Simulation summary

rhombohedral AgK$_2$Cs$_3$Sb$_2$ (R$\bar{3}$m, no. 166), (11$\bar{2}$0)-oriented surface, t$_{film}$ = 9.3 Å / PBEsol / ionization energy: 2.61 eV
thortveitite-type scandium disilicate, Pd substitutional on Sc (Pd$_\text{Sc}$), dopant: Pd, 16.7% / PBEsol / total spin magnetic moment of the cell: 1 μB / maximum site-projected spin moment: 0.573 μB
Zn$_8$Ir, (100) thin film, around 8 Å thick, {110} surface in the parent cubic setting, substitutional Cd on the outermost Zn sites / HSE06 (remark: doubtful) / N(E) within ~0.2 eV of E$_F$: 0.284 states/eV per atom
K3TiCl6 (R-3) / PBEsol (remark: doubtful: the gap is so narrow that the bands may be crossed or inverted) / calculated energy gap: 0.04 eV
CaCu2Si (R-3m), (11-20) surface, 6.1 Å film / r2SCAN / mean NN distance: 2.491 Å / extent of the slab's atomic coordinates along the surface normal: 4.278 Å / shortest interatomic distance d$_{min}$: 2.363 Å
Au3InSbBi (P21/m), (010) surface, 8.2 Å film / AM05 (remark: doubtful: it includes the strain energy of another functional's geometry) / γ$_{surf}$: 0.54 J/m^2
cubic IrCa$_6$Sr$_2$ (Fm$\bar{3}$m, no. 225) / optB88-vdW (remark: doubtful: it includes the strain energy of another functional's geometry) / formation energy from the elements: -0.16 eV/atom
tetragonal ordered PbS$_{0.5}$Se$_{0.5}$ (P4/nmm, no. 129), (001)-oriented surface, t$_{film}$ = 12.3 Å / HSE06 / EA: 3.13 eV
trigonal Pb$_2$Ti$_6$O (P$\bar{3}$m1, no. 164), In substitutional on Pb (In$_\text{Pb}$), substituted fraction x = 1/6 / PBEsol / N(E) within ~0.4 eV of E$_F$: 1.057 states/eV per atom
tetragonal Zn$_2$ZrSc (P4/mmm, no. 123), (110)-oriented surface, t$_{film}$ = 11.5 Å / HSEsol+SOC / N(E) within ~0.2 eV of E$_F$: 0.540 states/eV per atom
C15 Co$_2$Ti (Fd$\bar{3}$m, no. 227), Na substitutional on Ti (Na$_\text{Ti}$), substituted fraction x = 1/8 / BEEF-vdW / N(E) within ~0.4 eV of E$_F$: 1.457 states/eV per atom
orthorhombic silver indium sulfide (AgInS$_2$) (Pmn2$_1$, no. 31), P substitutional on S (P$_\text{S}$) (next to 1 Ag and 3 In), substituted fraction x = 1/16 / PBEsol / N(E) within ~0.4 eV of E$_F$: 0.161 states/eV per atom